According to PBE, monoclinic Pb3S2Se (C2/m) has a volume per atom of 28 Å3/atom. At the r2SCAN level, a monoclinic intermetallic Sc2Nb2AuAg(010) slab (Cm) (slab thickness = 6.1 Å) shows a surface energy γ of 1.6 J/m2. At the PBEsol level, a trigonal GaAlNAs(11-20) slab (P3m1) (slab thickness = 7.1 Å) shows an average nearest-neighbor distance ⟨dNN⟩ of 2.003 Å, a z_max − z_min of the slab's atomic positions of 6.641 Å and a shortest interatomic distance of 1.811 Å. At the optB86b-vdW level, Zr substituting for Y in AlB2-type YB2 (P6/mmm) (1 in 8) (remark: doubtful: it includes the strain energy of another functional's geometry) shows a substitution energy of -1.0 eV. According to PET-MAD-S 1.6 (machine-learned potential), monoclinic Ru2GeSi (P21) (remark: without LO-TO splitting) has a highest Γ-point phonon frequency of 395 cm⁻¹. At the MACE-MPA-0 (machine-learned potential) level, tetragonal intermetallic Eu3LuHg2Cd2 (P-4m2) shows a bulk modulus of 38 GPa. At the MACE-MPA-0 (machine-learned potential) level, monoclinic AsTaO4 (Pc) shows a volume per atom of 13 Å3/atom. At the r2SCAN0 level, triclinic Ga2Se2S (P1) shows a computed largest eigenvalue gap in the neighborhood of the Fermi level of 2.939 eV and a computed energy gap between occupied and unoccupied states of 2.939 eV. At the PBEsol level, cubic Li4Br3Cl (Pm-3m) shows a calculated density of 3.315 g/cm^3, an average nearest-neighbor distance ⟨dNN⟩ of 2.667 Å, a cell parameter a of 5.334 Å, a mean nearest-neighbour (NN) distance of chlorine for a coordination number of 6 of 2.667 Å and a mean nearest-neighbour (NN) distance of bromine for a coordination number of 6 of 2.667 Å. At the LDA level, Pt4S3Se4Te (Pm) shows a D(E) averaged from about 0.4 eV below to about 0.4 eV above EF of 0.249 states/eV per atom. According to WC, a neutral Ni-on-Sn antisite defect (NiSn) in rhombohedral intermetallic Ni4AuCuSn2 (R-3m) (32-atom host supercell, chemical potentials taken from the elemental phases) (remark: doubtful: it includes the strain energy of another functional's geometry) has a defect formation energy of 1.3 eV. At the LDA level, a sheet of CoCl2 (P-3m1) (3 layers) shows an electron work function of 6.2 eV. At the PBE level, the (010) surface of ZrTiSi4 (Amm2) (3.6 Å film) (remark: doubtful: it includes the strain energy of another functional's geometry) shows a surface energy γ of 2.0 J/m2. At the PBE level, Ta incorporated on the Nb sublattice (TaNb) in WC-type niobium(III) nitride (P-6m2) (x_Ta = 12.5%) shows a cell parameter a of 2.959 Å, a cell parameter along the c axis of 2.884 Å, an average nearest-neighbor distance at the 6-coordinate dopant site of 2.226 Å and a volumetric strain based on volume per atom of 0.031 %. According to PBEsol, Zn incorporated on the Li sublattice (ZnLi) in rhombohedral lithium iron cobalt oxide Li2FeCoO4 (R-3m) (site fraction 1/8) has a cell parameter a of 2.823 Å, a cell parameter along the c axis of 28.36 Å, an average nearest-neighbor distance at the 6-coordinate dopant site of 2.065 Å and a volumetric strain based on volume per atom of 3.085 %. According to PBEsol+D3(BJ)+SOC, a rhombohedral LiGeSi(11-20) slab (R3m) (slab thickness = 9.7 Å) has an electron work function of 4.3 eV.